Calculated properties

PBE gives HfTiCN (C2/m) (m/n superlattice, m = 1, n = 1) an average distance from N to its 6 nearest neighbors of 2.245 angstrom and an average distance from C to its 6 nearest neighbors of 2.218 angstrom.